Calculated properties

rhombohedral Cu$_4$Al$_3$ [R-3m], (11-20) face, slab thickness = 4.0 Å | RPBE | electronic density of states near the Fermi level (within about 0.2 eV) 0.357 states/eV per atom
orthorhombic TiGeSi [Fdd2], (110) face, slab thickness = 6.4 Å | LDA | electronic density of states near the Fermi level (within about 0.2 eV) 0.665 states/eV per atom